Formula  Symmetry  Method  Result
orthorhombic NiGe2  Cmce, No. 64  DFT (r2SCAN)  E_f -0.1 eV atom⁻¹
orthorhombic LiCrO2  Pmmn, No. 59  r2SCAN+U  E_f -2.4 eV atom⁻¹
tetragonal NaInS2  I-42d, No. 122  DFT (r2SCAN)  ρ 3.16 g/cm³; cohesive energy per atom 3.41 eV atom⁻¹
TaNb3Fe2B4  Amm2  DFT (r2SCAN)  modulus of elasticity in shear 173 GPa; modulus of elasticity 422 GPa